Calculated properties

Crystal & Space group & Case & Method & Remark & Result \\
\hline
N5 Nb4 Ti1 & I4/mmm, tetragonal & (100)-plane biaxial strain: +1% & DFT (PBE) & - & ΔE vs. the undeformed cell 3.313 meV atom⁻¹; mean in-plane normal stress in the tension-positive convention 4.799 GPa \\
Li1 Na1 O8 Ti4 & F-43m, cubic & - & MACE-MPA-0 (machine-learned potential) & without LO-TO splitting & highest phonon wavenumber at q = 0 (without LO–TO splitting) 656 cm⁻¹ \\
Ag1 Ru2 Ti1 & P4/mmm, tetragonal & - & DFT (PBE) & doubtful: it includes the strain energy of another functional's geometry & ΔEf 0.04 eV/atom \\
Ga1 O3 Sc1 & I4/mcm, tetragonal & - & MACE-MPA-0 (machine-learned potential) & without LO-TO splitting & highest phonon wavenumber at q = 0 (without LO–TO splitting) 894 cm⁻¹ \\